Calculated properties

triclinic C$_{12}$H$_{8}$MnN$_{10}$ in No. 2 | r²SCAN+rVV10 (remark: without LO-TO splitting) | highest Γ-point phonon frequency 3200 cm⁻¹